* theta-Al$_2$O$_3$ (001) slab model (space group C2/m, 4 cation layers, no substrate), indices based on a 11.8 × 2.9 × 5.6 Å unit cell, bare surfaces: r²SCAN+rVV10 (remark: not checked against measurements; it may have no barrier to the lower form; only metastable; the k-mesh can miss a band edge) bulk-referenced EA on the higher-vacuum-level side of the slab 4.33 eV, bulk-based EA of the surface with the lower E$_{vac}$ 1.95 eV
* isolated slab with 8 metal-atom layers built from bulk P21/c HfO$_2$ in the (110) orientation, HCl coverage of 3 per 38 Å² on each side: r²SCAN+rVV10 (remark: not checked against measurements; sensitive to the arrangement of H; the k-mesh can miss a band edge) E$_{vac}$ − E$_{CBM}$(bulk) averaged over both faces 4.26 eV
* unsupported (100) nanosheet comprising 4 cationic layers of orthorhombic Pca21-Hf$_{0.5}$Zr$_{0.5}$O$_2$, alternating hafnium and zirconium planes, polar c axis, lattice relaxed in the film plane, areas taken as cut, both faces bare and named by the polarization as cut: HSE06 on r²SCAN+rVV10 geometries (remark: not checked against measurements; the film left that phase as it relaxed, and what it became depends on the search; the k-mesh can miss a band edge) E$_{vac}$ − E$_{CBM}$ at the positive polar face 3.13 eV, electron affinity (EA) on the face with negative polarisation charge 3.13 eV
* suspended 6-cation-layer-thick TiO$_2$ membrane cut parallel to the (101) plane of anatase (I41/amd), 2×1 supercell, non-passivated, 1 Sr_Ti and 1 V_O in each 39 Å² cell, dopants placed in the interior (middle) layers: one-shot HSE06 on r²SCAN+rVV10 orbitals and geometries (remark: not checked against measurements; one-shot gaps come out too wide in this compound; the k-mesh can miss a band edge) electron affinity (E$_{vac}$ − E$_C$), higher-E$_{vac}$ face 4.49 eV, electron affinity E$_{ea}$ of the termination with the lower vacuum energy 4.07 eV, calculated E$_{gap}$ (counting any surface states) 4.0 eV